First-principles data

compound & space group & system & functional & remark & result \\
\hline
gas-phase reaction GaHF2 → GaHF + F & - & - & a collision-limit estimate on r2SCAN-D4//PBE0-D3(BJ) & not checked against measurements & common logarithm of an upper bound on the high-pressure-limit rate constant in s⁻¹ at 200 °C -40.5; common logarithm of an upper bound on the high-pressure-limit rate constant in s⁻¹ at 300 °C -30.4; common logarithm of an upper bound on the high-pressure-limit rate constant in s⁻¹ at 400 °C -23.4 \\
amorphous InGaZnO4 (cooled at 270 K/ps) & - & O atom (bonded to 1 In, 1 Ga and 1 Zn at 1.80 to 2.07 Å), defect-free, quenched sample 7 & LAK on r2SCAN geometries & such values missed their lab check; a learned potential made the glass & ¹⁷O quadrupole coupling C_Q (eQV_zz/h) 4.56 MHz \\
gaseous Ru(CO)3(CNMe)⁺ & - & doublet, cation of: tricarbonyl(methyl isocyanide)ruthenium & ωB97X-D3(BJ) & - & Hirshfeld partial charge on ruthenium 0.35 e; lowest Hirshfeld charge on any carbonyl ligand 0.10 e; Hirshfeld charge of the most positive CO ligand 0.12 e; Hirshfeld charge on the methyl isocyanide ligand 0.30 e; Hirshfeld spin population on the Ru atom 0.98; minimum Hirshfeld spin population on a single CO ligand 0.00 \\
monoclinic ZrO$_2$ & - & interstitial H complexed with a vacancy on the O sublattice, charge +1, on the O site with 3 Zr at 2.05 to 2.16 Å, atom: Zr with 6 O at 2.04 to 2.19 Å and 1 H at 2.18 Å, 2.1 Å from the defect & r2SCAN ΔSCF & such values missed their lab check, which had only other elements; the H fills the vacancy & Zr 3d core-level shift (CLS) referenced to the ideal bulk crystal 0.33 eV; Zr 3d initial-state CLS vs. defect-free bulk 0.39 eV; core-hole screening component of the zirconium 3d XPS chemical shift vs. the defect-free crystal -0.06 eV \\
rutile TiO$_2$ with 2 Ti replaced by Sc and 1 oxygen vacancy in a supercell of 8 formula units & - & epitaxial (001) film at -2% biaxial strain, lowest in energy of the configurations tested, Imm2 & r2SCAN+rVV10 & not checked against measurements & computed VBM–CBM gap 2.7 eV \\
disordered RuO$_2$ adlayer on Ru(0001) with surface OH coverage of 3.8 per nm² (model of native RuOx on Ru) & - & reaction WF6 → WF5* + F* (with further changes of bonds), slab cell with a surface area of 1.57 nm² & RPBE//r2SCAN+rVV10 & r2SCAN+rVV10 missed its lab check on barriers; includes a rearrangement of the surface; its electronic state is in doubt; one patch of a glass that a learned potential made & energy barrier with respect to the adsorbed state 0.22 eV \\
O vacancy near the interface of m-ZrO$_2$(001) on a-SiO$_2$ & - & 1.5 Å into monoclinic ZrO$_2$ from interface 1, site bonded to 3 Zr & HSE06 & one site in one model; includes a wider rearrangement of the stack; this method missed its lab check; includes rebonding & vertical trap level, charge +2 to +1, above the monoclinic ZrO$_2$ valence band edge 5.10 eV; Franck-Condon relaxation energy in charge state +1 after the vertical transition from +2 1.58 eV; vertical trap level, charge +1 to +2, above the monoclinic ZrO$_2$ valence band edge 2.17 eV; Franck-Condon relaxation energy in charge state +2 after the vertical transition from +1 1.35 eV; 1D configuration coordinate offset ΔQ, charge states +2/+1 18.3 amu^½ Å \\
an adlayer of atomic B on Ir(111) & - & 1.03 nm² cell & r2SCAN+rVV10//rev-vdW-DF2 & - & E$_f$ per adsorbate at 1.0 nm⁻² (average, referenced to BH$_3$(g) and H$_2$(g)) -1.64 eV; E$_f$ per adsorbate at 3.9 nm⁻² (average, referenced to BH$_3$(g) and H$_2$(g)) -1.50 eV; E$_f$ per adsorbate at 7.8 nm⁻² (average, referenced to BH$_3$(g) and H$_2$(g)) -1.39 eV; E$_f$ per adsorbate at 9.7 nm⁻² (average, referenced to BH$_3$(g) and H$_2$(g)) -1.36 eV; E$_f$ per adsorbate at 11.6 nm⁻² (average, referenced to BH$_3$(g) and H$_2$(g)) -1.32 eV; E$_f$ per adsorbate at 23.3 nm⁻² (average, referenced to BH$_3$(g) and H$_2$(g)) -1.19 eV \\
B$_4$C & #8 & interstitial W & r2SCAN with HSE06 band edges & a lower state may be missing; a charge may not be stable & lowest stable net charge -3 e \\
anatase (TiO$_2$) & - & Mn atom occupying a Ti lattice site & r2SCAN & - & Mn–O nearest-neighbour bond length for charge +3 1.67 angstrom; Δr(Mn) from the lattice site, q = +3 0.23 angstrom; Mn–O nearest-neighbour bond length for charge -1 1.91 angstrom; Δr(Mn) from the lattice site, q = -1 0.00 angstrom \\
the gas-phase dissociation GaCl2(PH3) → GaCl2 + PH3 & - & - & B2GP-PLYP-D3(BJ)//ωB97X-D3(BJ) & not checked against measurements & bond dissociation energy at 0 K 0.50 eV \\
diamond cubic Si & #227 & substitutional Pt impurity, total magnetic moment 0 μB for q = +2 and 1 μB for q = +1 & HISS & - & mass-weighted lattice relaxation ΔQ between the +2 and +1 charge states 2.22 amu^½ Å; maximum displacement of any atom between the q = +2 and q = +1 geometries 0.11 angstrom \\
beta-Ga$_2$O$_3$ & #12 & vacancy on the Ga sublattice complexed with a Si atom occupying a Ga lattice site, charge -1, spin 1/2, on the Ga site with 4 O at a mean 1.84 Å and the Ga site with 4 O at a mean 1.84 Å, about Cs symmetry, nucleus: O with 3 Ga at 1.84 to 1.95 Å, 2.47 Å from the atom with the most spin & r2SCAN on HSE06 geometries & this charge is never the stable one & quadrupolar coupling constant χ of oxygen-17 5.61 MHz; ∫(ρ↑ − ρ↓) dV over the atom's Voronoi cell 0.051 electrons \\
AsHF⁺ → AsH⁺ + F (gas phase) & - & - & ωB97M-V//ωB97X-D3(BJ) & not checked against measurements & dissociation energy at 0 K 4.49 eV \\
electron-induced cleavage of a free V(NH$_2$)$_4$ molecule into neutral V(NH$_2$)$_3$, the NH$_2$⁺ fragment ion and 2 outgoing electrons & - & - & PBE0-D3(BJ)//ωB97X-D3(BJ) & not checked against measurements & 0 K thermochemical limit for the reaction 14.29 eV \\
Ge(111), with one F on each top Ge atom & - & etch step (*Ge)2GeF2 + HF(g) → (*Ge)GeF3 + *GeH (HF breaking the Ge-Ge back bond; once the site has reacted with 1 F2), 1.25 nm² cell & rev-vdW-DF2//r2SCAN+rVV10 & r2SCAN+rVV10 missed its lab check on barriers; an adsorbed atom starts beneath the surface; other bonds change too & reaction barrier measured from the adsorbed initial state 1.05 eV; transition-state energy minus the sum of the isolated reactant energies 0.75 eV; reverse barrier height 0.60 eV; effective barrier (largest energy rise from an earlier to a later state along the pathway) 1.05 eV \\
an O vacancy with added F near the interface of amorphous HfO2 on amorphous InGaZn4O7 & - & 0.9 Å into the amorphous InGaZn4O7 from interface 2 & HISS & one site in one model; shallow levels aren't counted & stable charge state q for any E$_F$ in the a-InGaZn$_4$O$_7$ gap 1 e \\
a-Si$_3$N$_4$ with 4.3 F/nm² and 4.3 NH/nm² & - & reaction MoCl5 → MoCl4* + Cl* (opening one of the surface's Si-N bonds), slab cell with a surface area of 1.16 nm² & HSE06-D3(BJ)//r2SCAN+rVV10 & not checked against measurements; its edge-sharing tetrahedra may be unusually reactive; one patch of a glass that a learned potential made; the slab has a lower form & ΔE$_r$ for forming the adsorbed products from the non-interacting reactants -1.06 eV \\
LuTe$_3$ & #63 & r²SCAN geometry, a < c < b setting & r2SCAN with spin–orbit coupling & without dispersion, so weakly bound layers or chains may lie too far apart & ballistic conductance per unit area across the (111) plane 0.407 ×10¹⁵ S/m² \\
amorphous InGaZnO_x (In/Ga/Zn molar ratio 1/3/6) & - & Zn atom (neighbours O at 1.86, 1.90, 1.92 and 2.28 Å; nearest metal Zn at 2.89 Å; 2.9 Å from the defect) at interstitial H (charge 0; as H on metal; nearest metals Zn at 1.8 Å, Ga at 2.8 Å, Zn at 2.9 Å, Zn at 3.0 Å and Zn at 3.2 Å) & LAK on r2SCAN geometries & a learned potential made the glass; the structure isn't a minimum in HSE06; this form is never the stable one in HSE06 & local s spin magnetization inside the PAW sphere -0.001 electrons; p-orbital spin population in the atom's PAW sphere -0.002 electrons; d-orbital spin population in the atom's PAW sphere 0.000 electrons \\
proton dissociation step [Pd(C$_3$H$_4$N$_2$)(H$_2$O)$_3$]^2+ <=> [Pd(C$_3$H$_4$N$_2$)(OH)(H$_2$O)$_2$]^+ + H^+ in water & - & ligand, in any protonation state: pyrazole & ωB97M-V/SMD//B3LYP-D4 with 12 explicit outer waters plus a DLPNO-CCSD(T) correction found without them & the same calculation in ωB97M-V/SMD missed its lab check; the method's mean absolute error on like measurements is 1.9 log units & acidity constant pK_a at 25 °C 1.4 \\
gaseous SiCl3(OMe) & - & - & PBE0-D3(BJ) & - & total dipole moment 1.89 D; HOMO level -9.09 eV; computed H-L gap 8.67 eV; zero-point vibrational energy 127.5 kJ mol⁻¹; S°(298 K) 384 J/(mol K); calculated harmonic wavenumber of the strongest IR absorption band 1150 cm-1 \\
an O vacancy in amorphous In-Ga-Zn oxide (In:Ga:Zn = 2:1:2) & - & Fermi level at the conduction band minimum, against ½O2 & HSE06 & a learned potential made the glass; not checked against measurements & standard deviation of the formation energy over sites, charge state +2 0.66 eV \\
amorphous InGaZnO_x (In/Ga/Zn molar ratio 1/1/4) & - & Zn atom (with a share of the trapped electrons; neighbours O at 1.92 and 1.97 Å; nearest metal Zn at 2.39 Å; 1.49 Å from the defect) at an O vacancy (charge 0; the missing O was bonded to 4 Zn; nearest metals Zn at 1.5 Å, Zn at 1.8 Å, Zn at 1.9 Å, Zn at 2.8 Å and Zn at 3.3 Å) & r2SCAN ΔSCF & not checked against measurements; a learned potential made the glass & Zn 2p chemical shift in binding energy, referenced to the average of all Zn sites in the defect-free film 0.66 eV \\
the reaction NbCl* → Nb* + Cl* on Si-terminated NbSi2(10-12) & - & - & harmonic transition-state theory on optB88-vdW//rev-vdW-DF2 & the same calculation in rev-vdW-DF2 missed its lab check on barriers & lg(k$_{fwd}$/s⁻¹) at 200 °C -0.8; lg(k$_{fwd}$/s⁻¹) at 300 °C 1.4; lg(k$_{fwd}$/s⁻¹) at 400 °C 3.0 \\
SiF$_4$ on (2×1) Si$_{0.5}$Ge$_{0.5}$(100) with the dimer dangling bonds saturated by chlorine, one Cl per dimer atom & - & molecular adsorption, coverage 0.82 nm⁻² & ωB97M-V//r2SCAN+rVV10 & not checked against measurements; one random arrangement of the alloy & adsorbate binding energy E$_b$ (more negative = stronger binding) -0.18 eV \\
F-transfer step from adsorbed Mo(C$_2$H$_5$)F$_3$ to the Mo(110) surface, Mo(C$_2$H$_5$)F$_3$* → Mo(C$_2$H$_5$)F$_2$* + F* & - & - & r2SCAN+rVV10//rev-vdW-DF2 & the same calculation in rev-vdW-DF2 missed its lab check; the saddle has no imaginary mode on a rigid slab & energy barrier for the surface reaction from the adsorbed initial state 0.52 eV \\
wurtzite Ga$_{0.75}$Sc$_{0.25}$N doped with 12.5% B on the cation sites & - & σ = 0, monodomain, single SQS configuration, Ga$_{30}$Sc$_{12}$B$_6$N$_{48}$ & r2SCAN & not checked against measurements & e$_{33}$ 2.02 C/m²; e$_{31}$ -0.44 C/m²; e$_{15}$ -0.17 C/m²; e$_{31}$,f -1.39 C/m² \\
Tc–I pair (neutral atoms, isolated) & - & pair energy minus the sum of the isolated-atom energies, lowest state found & scalar-relativistic LDA & not checked against measurements & interaction energy at a separation of 2.4 Å -3.720 eV \\
monoclinic (P21/c) ZrO2 with Ti on 9.38% of the cation sites & - & stress-free, one quasi-random Zr29Ti3O64 cell & r2SCAN+rVV10 & - & average clamped static dielectric constant 21.4; smallest principal static relative permittivity, strain-clamped 16.8; intermediate principal static dielectric constant at constant strain 22.7; highest principal static relative permittivity at constant strain 24.8 \\
fluorite-type NiSi$_2$ & - & - & TASK & not checked against measurements & combined area of the spin-up and spin-down Fermi surfaces 19.8 Å⁻²; v$_F$ (Fermi-surface average) 8.52 ×10⁵ m/s; DOS at E$_F$ 0.237 states/(eV atom) \\
anion fragmentation (ReO(NH$_2$)⁻ → ReO + NH$_2$⁻, gas phase) & - & - & ωB97M-V//ωB97X-D3(BJ) & not checked against measurements; a ground state's spin is unsure; lacks the spin-orbit correction & dissociation energy at 0 K 4.82 eV \\